| Formula | Space group | System | Method | Remark | Result |
|---|---|---|---|---|---|
| ScYN2 | P4/mmm, No. 123 | - | PET-OMat-S (machine-learned potential) | - | volume 13 Å^3/atom |
| LuGaO3 | R-3, No. 148 | - | r2SCAN+D4 | - | shear modulus (VRH average) 71.91 GPa; aggregate Young's modulus Y (VRH) 192.1 GPa; elastic constant C11 324.6 GPa; elastic constant C12 172.9 GPa; elastic constant C13 122.9 GPa |
| ordered EuHg0.5Cd0.5 | Fm-3m, No. 225 | - | GGA-PBE | - | magnetic moment per atom 3.5 Bohr magnetons per atom |
| Bi2RuAlO6 | Fm-3m | at 8 GPa | GGA-PBEsol | - | volume 11 Å^3/atom |
| MoHfN2 | P-3m1, No. 164 | - | r2SCAN+rVV10 | - | average Fermi velocity 4.124 10⁵ m/s |
| 2H-AgInO2 | P63/mmc | -2% biaxial strain in the (0001) plane | GGA-PBE | - | lattice parameter a 3.273 angstrom; c lattice constant 12.86 angstrom; density 7.090 g/cm³; mean NN distance 2.124 angstrom; shortest O–neighbor distance in the first coordination shell 2.100 angstrom; longest O–X distance (X = first-shell neighbor) 2.194 angstrom |
| ordered HgBr0.5I0.5 | I4mm, No. 107 | +3% biaxial strain in the (110) plane | DFT-LDA | - | directionally averaged hole effective mass (harmonic mean) 0.648 m₀; energy relative to the unstrained structure 13.64 meV atom⁻¹; mean in-plane stress σ∥ (positive = tensile) 2.180 GPa |
| GeSiO4 | Cmmm | +0.8% biaxial strain in the (001) plane | GGA-PBE | - | lattice parameter a 6.175 angstrom; lattice parameter b 6.251 angstrom; c lattice constant 2.788 angstrom; density 5.082 g/cm³; mean NN distance 1.828 angstrom; shortest Ge–neighbor distance in the first coordination shell 1.871 angstrom |
| PtRb2S2 | Immm, No. 71 | -2.4% uniaxial strain along [100] | GGA-PBE | - | static relative permittivity 9 |
| In3PAsSb | P3m1, No. 156 | - | GGA-PBE | - | volume 31 Å^3/atom |
| Cs2Sn2Cl3Br3 | P4mm | -0.8% biaxial strain in the (110) plane | PET-OMAD-S+D3(BJ) (machine-learned potential) | - | energy relative to the unstrained structure 0.581 meV atom⁻¹; mean in-plane stress σ∥ (positive = tensile) -0.344 GPa |
| CoBiS3 | P4mm, No. 99 | -2% uniaxial strain along [001] | GGA-PBEsol | doubtful | c lattice constant 5.760 angstrom |